First-principles data

- ZrSiO4 [Pmc2_1]: GGA-PBE ΔHf -2.79 eV per atom; vs measured: ZrSiO4 (zircon, I41/amd): formation enthalpy = -2033.4 kJ/mol (298 K)
- AuAg2Sn [Fm-3m]: SCAN ΔHf 0.06 eV per atom
- In3Al3P3Sb2As [P1]: GGA-PBE ΔHf -0.28 eV per atom
- TaW [I41/amd]: GGA-PBE ΔHf -0.05 eV per atom
- LaAlTe3 [P3m1]: PBE+D3(BJ) ΔHf -0.83 eV per atom
- TaNbN2 [Pmm2]: GGA-PBE (remark: doubtful: it includes the strain energy of another functional's geometry) ΔHf -1.16 eV per atom
- WSTe [P-6m2]: PET-OMat-S (machine-learned potential) (remark: doubtful: it includes the strain energy of another functional's geometry) ΔHf -0.34 eV per atom
- InGaSSe [Pm]: SevenNet-l3i5+D3(BJ) (machine-learned potential) ΔHf -0.58 eV per atom
- InBN2 [P3m1]: optB88-vdW (remark: doubtful: it includes the strain energy of another functional's geometry) ΔHf 0.46 eV per atom
- DyCo6Ge6 [P6/mmm]: GGA-PBE ΔHf -0.34 eV per atom
- NaCoZr2F11 [C2/m]: GGA-PBEsol (remark: doubtful: it includes the strain energy of another functional's geometry) ΔHf -3.22 eV per atom
- ScNbSi2 [Pmn2_1]: GGA-PBE ΔHf -0.74 eV per atom
- CrFe3Si4 [R3]: GGA-PBEsol ΔHf -0.55 eV per atom
- triclinic BiNbO4: DFT-LDA (remark: doubtful: it includes the strain energy of another functional's geometry) ΔHf -2.40 eV per atom
- WMoS2Te2 [P3m1]: optB88-vdW ΔHf -0.57 eV per atom
- SnGe2Se2Te [P3m1]: PET-OMat-S (machine-learned potential) (remark: doubtful: it includes the strain energy of another functional's geometry) ΔHf -0.23 eV per atom
- GeSi7C8 [P3m1]: SevenNet-0 (machine-learned potential) ΔHf -0.19 eV per atom
- Pb2ZrRuO6 [I4mm]: SevenNet-l3i5 (machine-learned potential) ΔHf -1.68 eV per atom
- CoPtPdAg [Pmmm]: GGA-PBEsol (remark: doubtful: it includes the strain energy of another functional's geometry) ΔHf 0.17 eV per atom
- TaP2 [C2/m]: SevenNet-0 (machine-learned potential) ΔHf -0.67 eV per atom
- PbZn3Se2Te2 [Pm]: GGA-PBE ΔHf -0.47 eV per atom
- AuAg [P6_3/mmc]: vdW-DF (remark: doubtful: it includes the strain energy of another functional's geometry) ΔHf 0.29 eV per atom; vs measured: Ag0.5Au0.5 (alloy, Fm-3m): formation enthalpy = -0.95 kcal/mol, or -0.0412 eV/atom (solid solution)
- ScBN2 [Pna2_1]: PET-OMAD-S (machine-learned potential) ΔHf -1.30 eV per atom
- SnGeSb4Se8 [Cm]: PET-OMat-S (machine-learned potential) ΔHf -0.21 eV per atom